Computed values

We ran PET-OMAD-S (machine-learned potential) on BiYRbH (R3m) (fixed RbInBiH cell) and found that its Hill-averaged shear modulus GH is 4.38 GPa, its E_Hill is 12.39 GPa, its single-crystal elastic constant C11 is 24.49 GPa, its single-crystal elastic constant C12 is 22.64 GPa, its single-crystal elastic constant C13 is 20.31 GPa and its single-crystal elastic constant C33 is 42.35 GPa. When Li5PO5 (C2/m) is calculated with MACE-MPA-0 (machine-learned potential), the Hill-averaged shear modulus GH is 80.23 GPa, the E_Hill is 189.1 GPa, the Poisson's ratio (Voigt–Reuss–Hill average) is 0.179, the speed of sound (longitudinal, polycrystalline) is 8.888 km/s, the shear sound speed (polycrystalline) is 5.560 km/s and the Debye characteristic temperature from elastic data is 894.4 K.